With CCSD(T)//ωB97X-D3(BJ), we obtain for the Fe(OH)2 + O⁻ channel of DEA to gaseous FeO(OH)2 (remark: not checked against measurements; some of this molecule's thresholds have a large triples correction) a 0 K thermochemical threshold energy of 1.63 eV.
With B2GP-PLYP-D3(BJ)//ωB97X-D3(BJ), we obtain for the SiF2(OSiH3) + F⁻ channel of DEA to gaseous SiF3(OSiH3) (remark: not checked against measurements) a 0 K thermochemical threshold energy of 3.63 eV.